Relaxed structures from a DFT study of NiCl2 adsorbed on Al/Ni-terminated NiAl(110) precovered with 7.5 CH3 per nm²

They can include metastable forms and reference structures, such as a clean host or a free molecule. Learned potentials proposed many of the starting structures, and made any amorphous part.

A slab (Al32C7Cl2H21Ni33), relaxed in rev-vdW-DF2 with the first 32 atoms held:
95
Lattice="9.9787 0 0 -3.3262 9.408 0 0 0 25" pbc="T T F"
Ni 0 0 6
Al 2.495 0 6
Ni 4.989 0 6
Al 7.484 0 6
Al -0.832 2.352 6
Ni 1.663 2.352 6
Al 4.158 2.352 6
Ni 6.652 2.352 6
Ni -1.663 4.704 6
Al 0.832 4.704 6
Ni 3.326 4.704 6
Al 5.821 4.704 6
Al -2.495 7.056 6
Ni 0 7.056 6
Al 2.495 7.056 6
Ni 4.989 7.056 6
Al 0.832 1.176 8.037
Ni 3.326 1.176 8.037
Al 5.821 1.176 8.037
Ni 8.316 1.176 8.037
Ni 0 3.528 8.037
Al 2.495 3.528 8.037
Ni 4.989 3.528 8.037
Al 7.484 3.528 8.037
Al -0.832 5.88 8.037
Ni 1.663 5.88 8.037
Al 4.158 5.88 8.037
Ni 6.653 5.88 8.037
Ni -1.663 8.232 8.037
Al 0.832 8.232 8.037
Ni 3.326 8.232 8.037
Al 5.821 8.232 8.037
Ni 4.934 0.004 10.048
Al 7.473 -0.001 10.049
Al 4.144 2.349 10.034
Ni 6.68 2.373 10.003
Ni -1.633 4.702 10.045
Al 0.838 4.685 10.025
Ni 3.35 4.691 10
Al 5.832 4.723 9.953
Al 7.463 7.031 10.015
Al 2.487 7.068 9.998
Al 2.478 0.012 10.148
Al -0.805 2.339 10.064
Ni 1.63 2.305 10.212
Ni 0.01 7.054 10.161
Ni 5.001 7.131 10.174
Ni 9.941 0.002 10.251
Ni 5.082 3.586 11.878
Ni 6.612 5.766 11.938
Ni 1.663 5.886 11.901
Ni -1.818 8.073 11.946
Al 5.901 1.201 12.016
Ni 8.283 1.165 12.002
Al 7.55 3.493 12.037
Ni 0.022 3.587 12.036
Al 4.079 5.871 11.995
Ni 3.215 8.212 11.969
Al 2.535 3.62 12.077
Ni 3.499 1.432 12.185
Al 0.844 8.31 12.192
Al -0.803 5.841 12.262
Al 0.864 1.124 12.374
Al 5.738 8.16 12.478
C 6.279 4.348 13.603
C 2.768 5.153 13.75
Ni -0.706 9.246 13.708
C 7.52 1.446 13.881
H 5.284 3.965 13.92
C 2.416 8.281 13.907
C -0.321 4.118 14.003
H 6.344 5.398 13.959
C 3.698 1.522 14.241
H 6.482 1.682 14.188
H 6.989 3.801 14.244
H 2.635 4.17 14.248
H 3.706 5.535 14.201
H 1.97 5.794 14.152
H 1.589 7.681 14.318
H 3.328 7.801 14.277
H 7.753 0.491 14.355
H 4.741 1.806 14.429
H 8.135 2.209 14.373
H -0.187 3.099 14.387
H -1.264 4.497 14.423
Cl -0.907 7.144 14.426
H 2.339 9.257 14.395
H 0.461 4.73 14.46
C 5.667 7.678 14.464
Cl 0.712 0.953 14.678
H 3.058 2.31 14.662
H 5.028 6.809 14.69
H 6.679 7.441 14.814
H 3.577 0.648 14.975
H 5.306 8.511 15.084

A slab (Al32C7Cl2H21Ni33), relaxed in rev-vdW-DF2 with the first 32 atoms held:
95
Lattice="9.9787 0 0 -3.3262 9.408 0 0 0 25" pbc="T T F"
Ni 0 0 6
Al 2.495 0 6
Ni 4.989 0 6
Al 7.484 0 6
Al -0.832 2.352 6
Ni 1.663 2.352 6
Al 4.158 2.352 6
Ni 6.652 2.352 6
Ni -1.663 4.704 6
Al 0.832 4.704 6
Ni 3.326 4.704 6
Al 5.821 4.704 6
Al -2.495 7.056 6
Ni 0 7.056 6
Al 2.495 7.056 6
Ni 4.989 7.056 6
Al 0.832 1.176 8.037
Ni 3.326 1.176 8.037
Al 5.821 1.176 8.037
Ni 8.316 1.176 8.037
Ni 0 3.528 8.037
Al 2.495 3.528 8.037
Ni 4.989 3.528 8.037
Al 7.484 3.528 8.037
Al -0.832 5.88 8.037
Ni 1.663 5.88 8.037
Al 4.158 5.88 8.037
Ni 6.653 5.88 8.037
Ni -1.663 8.232 8.037
Al 0.832 8.232 8.037
Ni 3.326 8.232 8.037
Al 5.821 8.232 8.037
Al 7.472 7.042 9.943
Al 2.482 0.004 10.004
Al 7.465 0.004 9.986
Al -0.783 2.376 9.993
Ni 0 7.072 10.026
Al 4.148 2.374 10.114
Ni 6.657 2.354 10.056
Al 0.862 4.691 10.083
Al 5.793 4.721 10.057
Ni 8.285 4.661 10.07
Al 2.504 7.051 10.065
Ni 1.631 9.395 10.066
Ni 6.648 9.379 10.057
Ni 1.716 2.392 10.162
Ni 4.964 7.058 10.193
Ni 3.334 4.728 10.36
Ni 8.313 1.258 11.809
Ni 6.7 6.023 11.903
Ni -1.713 8.152 11.855
Ni 3.356 8.345 11.938
Ni 3.262 0.997 12.022
Al 0.849 1.161 12.044
Ni -0.088 3.516 12.046
Ni 5.047 3.583 12.024
Al -0.82 5.853 11.964
Ni 1.649 5.928 12.007
Al 5.752 1.183 12.079
Al 7.423 3.521 12.177
Al 0.798 8.185 12.178
Al 5.803 8.351 12.184
Al 2.506 3.497 12.429
Al 4.188 5.969 12.444
C -1.982 6.653 13.552
C 6.376 0.23 13.796
Ni -0.498 1.653 13.904
C 6.158 3.541 13.885
H 1.647 5.898 13.944
H 6.981 6.351 13.883
C 1.201 6.918 13.867
H 3.485 8.614 13.868
C 3.158 0.481 13.986
H 5.05 3.524 13.992
H -1.829 7.664 13.968
H -1.315 5.985 14.127
H 7.167 0.845 14.243
H 2.124 0.554 14.351
H 6.522 2.661 14.429
Cl -0.673 3.726 14.383
H 6.48 4.434 14.43
H 0.269 6.858 14.439
H 1.898 7.545 14.432
H 0.207 8.941 14.392
H 5.5 0.238 14.458
H 3.742 1.281 14.458
C 2.451 3.434 14.462
C 4.354 6.164 14.47
Cl 6.135 9.018 14.531
H 1.81 2.598 14.773
H 5.392 6.276 14.811
H 3.44 3.27 14.913
H 2.02 4.339 14.908
H 3.814 7.035 14.866
H 3.946 5.279 14.972

A slab (Al32C7Cl2H21Ni33), relaxed in rev-vdW-DF2 with the first 32 atoms held:
95
Lattice="9.9787 0 0 -3.3262 9.408 0 0 0 25" pbc="T T F"
Ni 0 0 6
Al 2.495 0 6
Ni 4.989 0 6
Al 7.484 0 6
Al -0.832 2.352 6
Ni 1.663 2.352 6
Al 4.158 2.352 6
Ni 6.652 2.352 6
Ni -1.663 4.704 6
Al 0.832 4.704 6
Ni 3.326 4.704 6
Al 5.821 4.704 6
Al -2.495 7.056 6
Ni 0 7.056 6
Al 2.495 7.056 6
Ni 4.989 7.056 6
Al 0.832 1.176 8.037
Ni 3.326 1.176 8.037
Al 5.821 1.176 8.037
Ni 8.316 1.176 8.037
Ni 0 3.528 8.037
Al 2.495 3.528 8.037
Ni 4.989 3.528 8.037
Al 7.484 3.528 8.037
Al -0.832 5.88 8.037
Ni 1.663 5.88 8.037
Al 4.158 5.88 8.037
Ni 6.653 5.88 8.037
Ni -1.663 8.232 8.037
Al 0.832 8.232 8.037
Ni 3.326 8.232 8.037
Al 5.821 8.232 8.037
Al 2.488 0.015 10.038
Ni 4.982 0.009 10.017
Al -0.811 2.359 10.042
Al 4.168 2.35 9.956
Al 0.849 4.707 9.957
Al 5.82 4.714 10.049
Al 7.401 7.016 10.01
Ni 1.665 2.324 10.085
Ni 6.682 2.383 10.076
Ni -1.633 4.684 10.088
Ni 3.366 4.737 10.117
Ni -0.01 7.052 10.051
Al 2.499 7.061 10.053
Al 4.166 9.39 10.111
Ni 9.912 0.016 10.162
Ni 4.945 7.057 10.391
Ni -1.818 8.226 11.809
Ni 4.923 3.432 11.896
Ni 0.039 3.657 11.922
Ni 1.565 5.843 11.9
Al 5.883 1.137 12.028
Ni 3.395 1.273 11.95
Ni 8.375 1.337 12.049
Al 2.467 3.546 12.008
Ni 6.63 5.797 12.002
Al -0.88 6.015 12.133
Ni 3.188 8.207 12.056
Al 0.803 8.279 12.09
Al 7.519 3.547 12.215
Al 0.896 1.169 12.278
Al 4.103 5.839 12.462
Al 5.766 8.254 12.476
C 4.773 2.072 13.609
C 1.245 4.357 13.583
Ni -0.798 8.986 13.724
H 4.899 3.135 13.892
C 7.092 4.741 13.881
H 1.321 5.402 13.942
C 8.129 1.885 14.004
H 0.274 3.978 13.97
H 6.802 5.812 13.955
C 2.492 8.488 13.957
H 3.821 1.747 14.061
H 5.542 1.534 14.194
H 1.997 3.791 14.166
H 1.507 8.911 14.247
H 8.14 0.861 14.395
H 7.238 2.363 14.425
H 8.995 2.399 14.439
H 8.044 4.682 14.429
H 2.523 7.509 14.442
H 3.245 9.127 14.439
H 6.332 4.207 14.462
C 3.997 5.466 14.475
Cl -0.625 6.947 14.49
C 5.877 8.153 14.5
Cl 1.438 1.303 14.655
H 3.906 4.403 14.735
H 6.58 7.382 14.842
H 3.134 5.958 14.945
H 4.896 7.947 14.945
H 6.254 9.098 14.905
H 4.892 5.842 14.981

A slab (Al32C7Cl2H21Ni33), relaxed in rev-vdW-DF2 with the first 32 atoms held:
95
Lattice="9.9787 0 0 -3.3262 9.408 0 0 0 25" pbc="T T F"
Ni 0 0 6
Al 2.495 0 6
Ni 4.989 0 6
Al 7.484 0 6
Al -0.832 2.352 6
Ni 1.663 2.352 6
Al 4.158 2.352 6
Ni 6.652 2.352 6
Ni -1.663 4.704 6
Al 0.832 4.704 6
Ni 3.326 4.704 6
Al 5.821 4.704 6
Al -2.495 7.056 6
Ni 0 7.056 6
Al 2.495 7.056 6
Ni 4.989 7.056 6
Al 0.832 1.176 8.037
Ni 3.326 1.176 8.037
Al 5.821 1.176 8.037
Ni 8.316 1.176 8.037
Ni 0 3.528 8.037
Al 2.495 3.528 8.037
Ni 4.989 3.528 8.037
Al 7.484 3.528 8.037
Al -0.832 5.88 8.037
Ni 1.663 5.88 8.037
Al 4.158 5.88 8.037
Ni 6.653 5.88 8.037
Ni -1.663 8.232 8.037
Al 0.832 8.232 8.037
Ni 3.326 8.232 8.037
Al 5.821 8.232 8.037
Al 7.473 7.04 9.944
Al 2.484 0.002 10.003
Al 7.467 0.003 9.985
Al -0.781 2.374 9.993
Ni 0.002 7.07 10.027
Al 4.15 2.372 10.115
Ni 6.659 2.352 10.056
Al 0.863 4.689 10.083
Al 5.795 4.72 10.057
Ni 8.286 4.66 10.07
Al 2.506 7.049 10.065
Ni 1.633 9.393 10.066
Ni 6.65 9.377 10.057
Ni 1.719 2.389 10.162
Ni 4.966 7.057 10.193
Ni 3.336 4.726 10.359
Ni 8.316 1.255 11.809
Ni 6.702 6.021 11.905
Ni -1.708 8.149 11.856
Ni 3.358 8.345 11.936
Ni 3.266 0.992 12.02
Al 0.851 1.158 12.043
Ni -0.087 3.512 12.047
Ni 5.049 3.582 12.025
Al -0.818 5.85 11.965
Ni 1.65 5.924 12.007
Al 5.754 1.183 12.079
Al 7.424 3.517 12.175
Al 0.803 8.181 12.184
Al 5.806 8.349 12.184
Al 2.509 3.492 12.427
Al 4.189 5.968 12.443
C -1.978 6.648 13.555
C 6.381 0.227 13.793
Ni -0.494 1.645 13.905
C 6.16 3.533 13.885
H 1.634 5.875 13.943
H 6.984 6.352 13.888
C 1.211 6.906 13.871
H 3.484 8.608 13.86
C 3.17 0.462 13.982
H 5.052 3.56 13.998
H -1.822 7.659 13.97
H -1.312 5.978 14.131
H 7.177 0.837 14.239
H 2.135 0.518 14.347
H 6.498 2.644 14.428
Cl -0.669 3.717 14.383
H 6.516 4.416 14.427
H 0.279 6.861 14.444
H 1.923 7.514 14.437
H 0.237 8.931 14.392
H 5.507 0.236 14.458
H 3.742 1.272 14.452
C 2.452 3.416 14.459
C 4.351 6.162 14.468
Cl 6.14 9.008 14.531
H 1.824 2.568 14.764
H 5.392 6.159 14.819
H 3.443 3.267 14.913
H 2.003 4.311 14.909
H 3.908 7.089 14.854
H 3.843 5.33 14.97

A slab (Al32C7Cl2H21Ni33, net moment 1.1 μB), relaxed in rev-vdW-DF2 with the first 32 atoms held:
95
Lattice="9.9787 0 0 -3.3262 9.408 0 0 0 25" pbc="T T F"
Ni 0 0 6
Al 2.495 0 6
Ni 4.989 0 6
Al 7.484 0 6
Al -0.832 2.352 6
Ni 1.663 2.352 6
Al 4.158 2.352 6
Ni 6.652 2.352 6
Ni -1.663 4.704 6
Al 0.832 4.704 6
Ni 3.326 4.704 6
Al 5.821 4.704 6
Al -2.495 7.056 6
Ni 0 7.056 6
Al 2.495 7.056 6
Ni 4.989 7.056 6
Al 0.832 1.176 8.037
Ni 3.326 1.176 8.037
Al 5.821 1.176 8.037
Ni 8.316 1.176 8.037
Ni 0 3.528 8.037
Al 2.495 3.528 8.037
Ni 4.989 3.528 8.037
Al 7.484 3.528 8.037
Al -0.832 5.88 8.037
Ni 1.663 5.88 8.037
Al 4.158 5.88 8.037
Ni 6.653 5.88 8.037
Ni -1.663 8.232 8.037
Al 0.832 8.232 8.037
Ni 3.326 8.232 8.037
Al 5.821 8.232 8.037
Al -0.813 2.337 9.971
Al 5.827 4.691 9.973
Al 2.513 7.048 9.966
Al -0.818 9.405 9.968
Ni 5.019 0.006 10.059
Al 4.17 2.35 10.084
Ni 6.668 2.333 10.061
Ni 1.696 2.366 10.11
Ni -1.636 4.704 10.11
Al 0.842 4.693 10.121
Ni 3.323 4.67 10.106
Al -2.484 7.036 10.112
Ni -0.002 7.018 10.098
Ni 5.025 7.066 10.106
Al 4.179 9.396 10.089
Ni 6.65 9.375 10.101
Ni 3.275 1.135 11.949
Ni 1.712 6.012 11.943
Ni 3.247 8.2 11.944
Ni -1.624 8.342 11.922
Al 0.801 1.194 12.029
Ni 8.321 1.268 11.954
Ni -0.113 3.439 11.953
Al 7.441 3.534 12.033
Ni 5.011 3.593 11.96
Ni 6.543 5.783 11.951
Al 4.125 5.905 12.024
Al 0.813 8.26 11.996
Al 5.829 1.175 12.209
Al 2.491 3.531 12.321
Al -0.826 5.879 12.304
Al 5.838 8.222 12.318
C -0.236 9.125 13.647
C -0.356 1.994 13.662
C 6.299 4.341 13.669
C 2.988 6.755 13.65
H 3.156 0.838 13.871
H 8.654 1.593 14.03
H -0.289 3.041 14.024
H 5.334 3.929 14.032
H 6.367 5.387 14.032
H 2.025 6.35 14.022
H 3.052 7.805 14.011
H -1.195 8.758 14.055
H 3.761 6.216 14.237
H 0.573 8.585 14.223
H 0.409 1.45 14.257
H 7.062 3.787 14.254
C -0.848 5.932 14.344
C 2.423 3.615 14.357
C 5.864 8.216 14.359
Cl 5.912 1.092 14.643
H 1.597 4.245 14.72
H -1.683 6.541 14.724
H 2.297 2.617 14.806
H 3.358 4.022 14.773
H -0.952 4.926 14.778
H 0.076 6.361 14.761
H 5.758 7.199 14.769
H 6.795 8.626 14.781
H 5.031 8.817 14.756
Ni 3.984 0.569 15.579
Cl 2.351 0.35 16.873

A slab (Al32C7H21Ni32), relaxed in rev-vdW-DF2 with the first 32 atoms held:
92
Lattice="9.9787 0 0 -3.3262 9.408 0 0 0 25" pbc="T T F"
Ni 0 0 6
Al 2.495 0 6
Ni 4.989 0 6
Al 7.484 0 6
Al -0.832 2.352 6
Ni 1.663 2.352 6
Al 4.158 2.352 6
Ni 6.652 2.352 6
Ni -1.663 4.704 6
Al 0.832 4.704 6
Ni 3.326 4.704 6
Al 5.821 4.704 6
Al -2.495 7.056 6
Ni 0 7.056 6
Al 2.495 7.056 6
Ni 4.989 7.056 6
Al 0.832 1.176 8.037
Ni 3.326 1.176 8.037
Al 5.821 1.176 8.037
Ni 8.316 1.176 8.037
Ni 0 3.528 8.037
Al 2.495 3.528 8.037
Ni 4.989 3.528 8.037
Al 7.484 3.528 8.037
Al -0.832 5.88 8.037
Ni 1.663 5.88 8.037
Al 4.158 5.88 8.037
Ni 6.653 5.88 8.037
Ni -1.663 8.232 8.037
Al 0.832 8.232 8.037
Ni 3.326 8.232 8.037
Al 5.821 8.232 8.037
Al 7.495 0.014 9.967
Al -0.813 2.33 10.027
Ni 8.297 4.673 10.026
Al -2.482 7.046 9.957
Ni -0.003 7.058 10.048
Ni -3.295 9.404 9.99
Al 2.505 0.005 10.071
Al 4.157 2.372 10.102
Ni 6.672 2.361 10.063
Al 0.88 4.693 10.078
Al 5.809 4.696 10.078
Al 2.502 7.04 10.075
Ni 4.954 7.009 10.11
Ni 1.653 9.386 10.061
Ni 1.724 2.371 10.153
Ni 3.341 4.707 10.37
Ni -0.056 3.449 11.94
Ni 6.717 5.999 11.903
Al 5.849 8.267 11.943
Ni 3.43 8.356 11.911
Ni 8.34 1.143 11.972
Al 5.795 1.166 12.02
Al -0.826 5.795 12
Ni 1.634 5.947 12.025
Ni -1.715 8.153 11.953
Al 0.828 1.131 12.084
Ni 3.352 1.093 12.114
Ni 5.07 3.527 12.052
Al 0.815 8.219 12.138
Al 7.512 3.502 12.183
Al 2.477 3.498 12.417
Al 4.199 5.937 12.418
C 6.967 0.308 13.636
C -2.008 6.655 13.626
C 6.357 3.52 13.929
C 1.218 7.129 13.88
H 7.918 0.764 13.991
H 5.236 3.504 14.007
H 1.537 6.065 13.987
H 6.969 6.325 13.963
H -1.885 7.689 14.018
H 3.666 8.666 13.983
C 3.567 0.865 14.122
H 6.17 0.791 14.233
H -1.293 6.029 14.201
C 1.905 3.631 14.376
C 4.429 6.255 14.432
H 1.987 7.699 14.413
H 4.256 0.096 14.495
H 2.58 0.618 14.541
H 6.704 2.653 14.506
H 0.928 4.126 14.495
H 6.658 4.425 14.47
H 0.285 7.212 14.454
H 3.886 1.823 14.554
H 5.084 7.117 14.642
H 1.812 2.63 14.818
H 4.874 5.386 14.937
H 3.472 6.453 14.933
H 2.648 4.199 14.961
